Simulation summary

Calculations on the (110) FeMo2Ta3 surface (space group P4/mmm) (4.5 Å film) with HSE06 (remark: doubtful: it includes the strain energy of another functional's geometry) yield a surface energy of 2.88 J/m^2.
With PBEsol, we obtain for the (11-20) Al2Ga2NP3 surface (space group P3m1) (5.5 Å film) a surface energy of 0.72 J/m^2.